Simulation summary

* aluminum orthotantalate (space group Pbcn, orthorhombic), F at an interstitial site: the study of a defect (r²SCAN, against HSE06's band edges) ΔHf of the defect at EF = E_VBM + Eg/2 in its most favorable growth limit 4.13 eV, formation energy of the interstitial with the Fermi level at midgap, referenced to the pure element 1.23 eV
* HoSeBr (space group Pmmn, orthorhombic), N at an interstitial site: the study of a defect (r²SCAN+rVV10, against HSE06's band edges) ΔHf of the defect at EF = E_VBM + Eg/2 in its most favorable growth limit 2.47 eV, formation energy of the interstitial with the Fermi level at midgap, referenced to the pure element 1.44 eV
* In4Cu3AgTe8 (space group P1, triclinic), Cl at an interstitial site: the study of a defect (r²SCAN+rVV10, against HSE06's band edges) ΔHf of the defect at EF = E_VBM + Eg/2 in its most favorable growth limit 1.80 eV, formation energy of the interstitial with the Fermi level at midgap, referenced to the pure element 0.24 eV
* AlSiCN (space group P3m1, trigonal), Mg dopant on an Al site: the study of a defect (r²SCAN, against HSE06's band edges, with one trapped carrier's self-interaction removed) ΔHf of the defect at EF = E_VBM + Eg/2 in its most favorable growth limit 0.27 eV
* CuZn2GaTe4 (space group I-42m), V on Ga's site: the study of a defect (r²SCAN, against HSE06's band edges) ΔHf of the defect at EF = E_VBM + Eg/2 in its most favorable growth limit 0.69 eV
* Zn2MgSe3 (space group Cc, monoclinic), In dopant on a Zn site: the study of a defect (r²SCAN, against HSE06's band edges, with one trapped carrier's self-interaction removed) ΔHf of the defect at EF = E_VBM + Eg/2 in its most favorable growth limit -0.01 eV
* Ba3Al2N4 (space group Pnna), interstitial H: the study of a defect (r²SCAN+rVV10, against HSE06's band edges) ΔHf of the defect at EF = E_VBM + Eg/2 in its most favorable growth limit 0.53 eV
* Al4SnO7 (space group Pmn21), interstitial Co: the study of a defect (r²SCAN, against HSE06's band edges) ΔHf of the defect at EF = E_VBM + Eg/2 in its most favorable growth limit 1.24 eV, formation energy of the interstitial with the Fermi level at midgap, referenced to the pure element 1.24 eV
* ZnMg2O3 (space group P-3m1, trigonal), Al at an interstitial site: the study of a defect (r²SCAN, against HSE06's band edges, with one trapped carrier's self-interaction removed) ΔHf of the defect at EF = E_VBM + Eg/2 in its most favorable growth limit 3.85 eV, formation energy of the interstitial with the Fermi level at midgap, referenced to the pure element 0.26 eV
* tungstenite (tungsten(IV) sulfide) (space group P6_3/mmc, hexagonal), Ta dopant on a W site: the study of a defect (r²SCAN+rVV10, against HSE06's band edges) ΔHf of the defect at EF = E_VBM + Eg/2 in its most favorable growth limit -0.57 eV
* divanadium pentoxide (space group C2/m, monoclinic), Ge dopant on a vanadium site: the study of a defect (r²SCAN+rVV10, against HSE06's band edges) ΔHf of the defect at EF = E_VBM + Eg/2 in its most favorable growth limit 2.32 eV
* M-type lutetium orthotantalate (space group C2/c, monoclinic), Lu antisite on the Ta site: the study of a defect (r²SCAN, against HSE06's band edges, with one trapped carrier's self-interaction removed) ΔHf of the defect at EF = E_VBM + Eg/2 in its most favorable growth limit 0.27 eV